Computed values

ωB97M-V//ωB97X-D3(BJ) predicts that the gas-phase dissociative ionization e⁻ + Mg(EtCp)(OH) → Mg(EtCp) + OH⁺ + 2 e⁻ (remark: not checked against measurements) has a 0 K thermochemical threshold energy of 17.71 eV.
r²SCAN+rVV10 gives a lone Cl adatom on the dehydroxylated, siloxane-reconstructed α-quartz SiO2(0001) surface a shortest distance to an O atom at the most stable adsorption site of 2.62 Å, an adsorption height at the most stable site, measured from the clean surface's topmost atom of 2.48 Å, a net atomic charge from Bader analysis at the most stable site of -0.05 e and a size of the adatom's Hirshfeld spin moment at its lowest-energy binding site of 0.90 Bohr magnetons.
transition-state theory on r²SCAN+rVV10 gives a single Mo adatom on Au(111) under 3% of biaxial compression (remark: not checked against measurements; the adatom is metastable, as it's lower once it enters or rearranges the surface; only a scale, as the barrier is under 3 kT) a single-path hopping rate in the most favourable direction at 25 °C of 6e+11 s⁻¹, a single-path hopping rate in the most favourable direction at 100 °C of 7.4e+11 s⁻¹, a single-path hopping rate in the most favourable direction at 250 °C of 9.5e+11 s⁻¹ and a single-path hopping rate in the most favourable direction at 400 °C of 1.1e+12 s⁻¹.
ωB97X-D3(BJ) gives the insertion RhCl3(g) + SiHCl(g) → Rh(SiHCl2)Cl2(g) (remark: a ground state's spin is unsure) a r(Rh···Cl) in the product (cleaved bond) of 3.37 Å, a Rh-Cl Mayer BO (cleaved bond, product) of 0.07, a length of the new rhodium–silicon bond in the reaction product of 2.22 Å, a Mayer bond order of the product's new rhodium–silicon bond of 1.04, a length of the new silicon–chlorine bond in the reaction product of 2.04 Å and a Mayer bond order of the product's new silicon–chlorine bond of 1.16.
ωB97M-V/SMD//B3LYP-D4 gives the aqueous-phase reaction of HF2⁻/NH4⁺ with the low-k OSG model cluster Si(CH3)(OH)2–OSi(OH)3 that breaks the Si–O bond (3 additional explicit water molecules, 1 M preassociated etchant, associative pathway) (remark: this method missed its lab check) an overall free-energy barrier ΔG‡ (25 °C, largest climb from the reactants or any earlier minimum) of 55.7 kJ mol⁻¹ and a log10 of the Eyring rate constant per bond (s⁻¹) at 25 °C and 1 M preassociated etchant of 3.0.
ωB97X-D3(BJ) predicts that gaseous Ti(OH)2Cl2 has a μ_tot of 0.87 D.
HSE06 on r²SCAN geometries gives a Ga atom (bonded to 4 O; 2.82 Å from the defect) at an O vacancy with one H 2.9 Å away (charge -1; as H on metal; the missing O was bonded to 3 Ga; the metals nearest to the vacant site are Ga at 1.5 Å, Ga at 1.6 Å, Ga at 2.1 Å, Ga at 3.1 Å and Ga at 3.5 Å) in amorphous Ga-Zn oxide (Ga:Zn = 5:1) (remark: such values missed their lab check; a learned potential made the glass; metals trap two of the electrons) a ⁷¹Ga quadrupolar coupling constant C_Q of 25.9 MHz.
harmonic transition-state theory on rev-vdW-DF2 predicts that the reaction Al(C2H5)3Br* → Al(C2H5)3* + Br* on Al-terminated D023-ZrAl3(110) (remark: this method missed its lab check on barriers) has a log₁₀ of the forward rate constant kf (s⁻¹) at 200 °C of 8.6, a log₁₀ of the forward rate constant kf (s⁻¹) at 300 °C of 9.5, a log₁₀ of the forward rate constant kf (s⁻¹) at 400 °C of 10.0 and a lg(k_rev/s⁻¹) at 300 °C, site-normalised, unit coverages of 5.3.
RPBE//rev-vdW-DF2 predicts that the reaction C2H2* → 2 CH* on Ru/Si-terminated CsCl-type RuSi(110) precovered with 14.4 Si per nm² (simulation cell of 0.97 nm² in the surface plane) (remark: not checked against measurements; the surface itself rearranges; an adsorbed state may be short-lived) has a ΔrE for separately adsorbed species of -1.03 eV.
r²SCAN ΔSCF predicts that an Al atom (bonded to 4 O at 1.77 to 1.88 Å; 2.6 Å from the defect's centre; 2.5 Å into the amorphous Al2O3 from the electrode's outer plane) at H on O's site (1.0 Å outside the electrode's outer plane) in a stack of a-Al2O3 between two Mo(110) contacts (6.2 extra O/nm²) (remark: atoms' shifts narrowly missed their lab check; one small model of the interface; the stack has a lower, rebuilt form; the shift's zero is unsure by a few tenths of an eV; the frozen core made Al's shifts 12% off in test molecules) has a shift in the aluminum 2p core-electron binding energy from its mean between 3 and 5.5 Å from the metal in defect-free amorphous Al2O3 of -0.98 eV.
DFT-r2SCAN predicts that Mg on In's site next to Si on In's site in bixbyite In2O3 (space group Ia-3) (charge 0, C1 symmetry, local vibrational mode: the 6th highest of 6 found about its light atoms, in a phonon gap) (remark: its lab check passed, but had no case like this; the structure may be metastable in r2SCAN; further local modes may be missing; may lie within the host's longitudinal optical band) has a ²⁴Mg → ²⁶Mg isotope shift of the harmonic frequency (defect Mg atom substituted) of -1.6 1/cm.
DFT-r2SCAN predicts that an O atom (bonded to 1 In, 1 Ga and 1 Zn; 3.79 Å from the defect) at an O vacancy holding one H (charge -1; as H on metal; the missing O was bonded to 2 In, 1 Ga and 1 Zn; nearest metals In at 1.7 Å, Ga at 2.0 Å, In at 2.4 Å, Zn at 2.7 Å and Zn at 3.4 Å) in InGaZnO4 (amorphous, low density, 4.75 g/cm³) (remark: not checked against measurements; a learned potential made the glass; it may ionize in a larger cell; metals trap two of the electrons, and in HSE06 such forms are almost never as stable as charge +1; without the cell's charged background, about 0.2 eV higher per unit of positive charge; with the core hole its sign may differ) has an initial-state O 1s core-level shift (CLS) from the mean O binding energy in the defect-free film of -0.17 eV and a defect-induced initial-state shift in the O 1s binding energy of the same atom of -0.26 eV.